GGA-PBEsol predicts that Sr4Sb4Bi3P (I4mm, #107) has a ΔEf of -0.48 eV atom⁻¹.

PBE+D3(BJ) predicts that an ultrathin sheet of 4H-PbI2 (1 layer) has a ΔEf of -0.87 eV atom⁻¹.

GGA-PBE gives Nb4CoSi (P4/mcc) a ΔEf of -0.37 eV atom⁻¹.

MACE-MPA-0 (machine-learned potential) predicts that TaP4 (C2/c) has a ΔEf of -0.35 eV atom⁻¹.

GGA-PBE predicts that MnP-type PdSi (remark: doubtful: it includes the strain energy of another functional's geometry) has a ΔEf of -0.49 eV atom⁻¹. In the lab, it shows a formation enthalpy of -57.7 kJ/mol (298 K).

GGA-PBEsol gives LuGaO3 (R3c) a ΔEf of -2.87 eV atom⁻¹.

PET-MAD-S 1.6 (machine-learned potential) predicts that PbCdSTe (R3m) has a ΔEf of -0.56 eV atom⁻¹.

MACE-MPA-0 (machine-learned potential) predicts that TiPtCuAl3 (Amm2) has a ΔEf of -0.56 eV atom⁻¹.